{"formula": "a (001) superlattice of anatase TiO2 and SiO2", "case": "5 and 1 cation planes in turn, stress-free, space group I-4m2, the ideal anatase cell's axes a ≤ b", "xc": "PBEsol on r²SCAN+rVV10 geometries", "remark": "not checked against measurements; functionals give different space groups", "mean Z*aa(Ti) [e]": 6.36, "mean titanium dynamical effective charge along the b axis [e]": 6.36, "mean Z*cc(Ti) [e]": 5.32, "mean Z*aa(Si) [e]": 4.03, "mean silicon dynamical effective charge along the b axis [e]": 4.03, "mean Z*cc(Si) [e]": 4.53}